DFT results

With r2SCAN meta-GGA, we obtain for two-layer pseudowollastonite (monocalcium silicate) (+2% (001) biaxial strain) an energy relative to the unstrained cell of 3.772 meV/atom and a mean in-plane stress, positive in tension of 2.232 GPa.
With DFT (PBEsol), we obtain for BaP3 [C2/m] (+1% biaxial strain in the (100) plane) an energy relative to the unstrained cell of 1.257 meV/atom and a mean in-plane stress, positive in tension of 0.880 GPa.
With DFT (PBEsol), we obtain for ZnCaBaCs2Se4 [Cm, No. 8] (+2% (010) biaxial strain) an energy relative to the unstrained cell of 2.432 meV/atom and a mean in-plane stress, positive in tension of 0.536 GPa.
Calculations on Al2NP [R3m, No. 160] (biaxially strained by -4.5% in the (0001) plane, cell otherwise fixed) with PET-OMat-S (machine-learned potential) yield an energy relative to the unstrained cell of 49.07 meV/atom and a mean in-plane stress, positive in tension of -12.77 GPa.
With HISS, we obtain for NiAs-type TiSe [P63/mmc] (+2% biaxial strain in the (11-20) plane, other dimensions held) (remark: doubtful: the reference from which the result counts may be unsound) an energy relative to the unstrained cell of 10.46 meV/atom.
Calculations on L12 Co3Ti (biaxially strained by -3.6% in the (111) plane, cell otherwise fixed) with DFT (PBEsol) (remark: doubtful: the cells may be in different spin or electronic states, so their differences needn't come from the stated change) yield an energy relative to the unstrained cell of 34.16 meV/atom and a mean in-plane stress, positive in tension of -20.58 GPa.
With DFT (PBEsol), we obtain for the barium magnesium oxide BaMg2O3 [Immm, No. 71] (biaxially strained by -2.25% in the (010) plane, cell otherwise fixed) an energy relative to the unstrained cell of 11.77 meV/atom and a mean in-plane stress, positive in tension of -6.630 GPa.
With MACE-MPA-0 (machine-learned potential), we obtain for CdZn3Se3Te [Cm] (+3% uniaxial strain along [001], other dimensions held) an energy relative to the unstrained cell of 5.267 meV/atom and a uniaxial stress, positive in tension of 2.082 GPa.